| Compound | Case | Method | Remark | Result |
|---|---|---|---|---|
| a-SiO2 on monolayer MoS2 | S atom (bonded to 3 Mo at 2.37 to 2.38 Å; 2.8 Å from the defect's centre; 1.5 Å into the monolayer MoS2 from the interface) at an S vacancy with added 2 F (charge -1; spin moment 1 μB; 0.7 Å into the monolayer MoS2 from the interface) in a stack | HSE06 ΔSCF on HSE06+D3(BJ) geometries | atoms' shifts narrowly missed their lab check; one small model of the interface; the mean of any spin-split line; includes a wider rearrangement of the stack; atoms move off their sites | S 2p CLS vs. the same atom with the defect absent -0.34 eV |
| monoclinic HfO2 | (S_O + Ti_Hf) complex, charge +2, on the O site with 3 Hf at 2.04 to 2.14 Å, atom: S with 1 O at 1.68 Å, 1 Ti at 2.33 Å and 5 Hf at 2.71 to 3.33 Å, part of the defect | PBEsol ΔSCF on r²SCAN geometries | such values missed their lab check, which had only other elements | S 2p XPS chemical shift vs. S on the O site (q = 0) 2.92 eV |